DFT results

formula	space group	system	functional	remark	result
uncovered GaN (10-10) crystal face	-	etch step *GaCl2 + Cl2(g) → *GaCl2-Cl + Cl (on 1 N), where Cl is shared with Ga (Cl2 splitting its Cl-Cl bond; once the site has reacted with 2 Cl2), 0.99 nm² cell	r²SCAN+rVV10	the reference surface relaxed to a lower form; the site starts with other ligands than the equation's	highest occupied level of the slab relative to the vacuum level before reaction -6.45 eV; lowest unoccupied orbital energy of the initial slab on the absolute vacuum scale -4.77 eV
In2O3(111) (bixbyite, hydroxylated, bridging OH: 3.4 nm⁻²)	-	In atom (in C2H6InO3; bonded to 2 C, and to 2 O of the surface) of the adsorbed product of the step O-InMe2* + O3 → O-InMe(CH2-OOOH)* (earlier: InMe3 binds at O-H and loses Me as CH4), coverage 0.56 per nm²	r²SCAN ΔSCF on r²SCAN+rVV10 geometries	its lab check passed, but had no case like this; the product may have lower forms	In 3d5/2 BE shift from the substrate signal 0.99 eV; initial-state component of the In 3d5/2 binding energy shift with respect to the substrate line 0.80 eV; core-hole screening contribution to the In 3d5/2 BE shift relative to the substrate signal 0.19 eV
monoclinic (P21/c) ZrO2 with Mg on 3.12% of the cation sites and W on 3.12% of the cation sites	-	stress-free, one quasi-random Zr30MgWO64 cell	HSE06 on r²SCAN+rVV10 geometries	not checked against measurements	energy relative to the polar orthorhombic Pca2_1 phase -59.4 meV per formula unit
amorphous In-Zn-O with In:Zn = 1:2	-	O atom (bonded to 2 In and 2 Zn; 3.48 Å from the defect) at an O vacancy (charge +2; the missing O was bonded to 1 In and 3 Zn; nearest metals Zn at 1.9 Å, Zn at 2.3 Å, In at 2.3 Å, Zn at 2.6 Å and Zn at 2.9 Å)	DFT-r2SCAN	such values missed their lab check; a learned potential made the glass	C_Q(¹⁷O) -1.93 MHz; asymmetry parameter of the nuclear quadrupole interaction 0.84
O vacancy in the vicinity of the a-SiO2/a-La2O3 interface	-	3.1 Å into the amorphous La2O3 from interface 1, at a site bonded to 4 La	TASK	one site in one model; shallow levels aren't counted; a charge may be bound only by the small cell; a lower structure may be missing	preferred charge state for a Fermi level at the valence band top of amorphous La2O3 2 e; charge state of lowest formation energy at the conduction band minimum of amorphous La2O3 -2 e
N at the coherent Σ3 (112)[1-10] twin STGB of W (bcc)	-	interstitial, 2.71 solute atoms per nm²	PBEsol + Landauer transport	the same calculation in r2SCAN missed its lab check on pure metals' clean boundaries; may not be converged	excess specific resistance relative to the clean boundary 0.131 fΩ m²; resistance-area product 1.10 fΩ m²; average probability of electron reflection 50.2 %; specific Landauer conductance (per unit area) 0.4582 ×10¹⁵ S/m²
a-InGaZnO4 (6.9 OH/nm²)	-	band of the Ga-O stretch of OH bonded to Ga (the lower in wavenumber of 2 such; one mode per cell) at the reacting site before the step O-GaMe2* + H2O → O-GaMe(OH)* + CH4 (earlier: GaMe3 binds at O-H and loses Me as CH4), 1.2 nm² cell	DFT-PBEsol	not checked against measurements; one small patch, and a learned potential made the glass; noisy force constants	per-cell infrared absorption intensity for light polarized normal to the surface 11 km/mol
dissociation of adsorbed CH3CH2I into adsorbed CH2CH2I and H on PF3-precovered Ru(0001) (2.9 PF3 per nm²)	-	1.02 nm² cell	harmonic transition-state theory on rev-vdW-DF2	this method missed its lab check on clean surfaces' barriers; any barrier to entering the layer is left out	log10(sr) at 300 °C, with sr the reactive sticking coefficient without blocking by the layer 0.0
Nb-for-Ti substitution at one site 4.2 Å below the TiN(100) surface	-	-	rev-vdW-DF2	run without spin, though it may be magnetic	height h of Nb above the top atoms of the bare surface -4.22 Å; off-site relaxation distance of niobium 0.02 Å; Nb–N nearest-neighbour distance 2.16 Å; Nb–Ti nearest-neighbour distance 2.94 Å; Bader charge on Nb 1.76 e; greatest distance moved by a host atom 0.07 Å
bulk ZnSe (F-43m) in which 3.12% of the zinc sites are occupied by sodium (impurity density 6.9×10²⁰ cm⁻³)	-	periodic array of neutral dopants, at the undoped r2SCAN lattice, no spin-orbit coupling	TASK on r²SCAN geometries	the same calculation in HSE06 missed its lab check	theoretical shift in bandgap energy from the undoped to the doped crystal (host-like band edges) 0.028 eV
NbSi2	P6222	Rh migration by the vacancy mechanism, on Nb's site, paired with a vacancy of Nb	optB86b-vdW on r²SCAN geometries	the same calculation in r2SCAN missed its lab check; an upper bound	diffusion activation energy at constant vacancy concentration 4.42 eV
Si-C bond-breaking step in the aqueous etch of Si(OSiH3)2(OH)-CH3 (low-k organosilicate glass cluster model) by two HF	-	3 further explicit waters, etchant at 1 mol/L, its parts already together, associative path	B3LYP-D4/C-PCM	this method missed its lab check	Gibbs energy change at 25 °C on going from the structure at the foot of the ωB97M-V barrier to the one at its top 192.0 kJ/mol